| crystal | symmetry | functional | result |
|---|---|---|---|
| TiNbCSi | No. 160 | MACE-MPA-0 (machine-learned potential) | VRH shear modulus G 67.55 GPa; Young's modulus E in the Hill approximation 178.1 GPa; elastic constant C11 281.4 GPa; elastic constant C12 126.5 GPa; elastic constant C13 109.2 GPa; elastic constant C33 226.4 GPa |
| iron pyrite (FeS₂) | - | PET-OMat-S (machine-learned potential) | lowest zone-center optical phonon frequency (negative if imaginary) 195.1 cm-1 |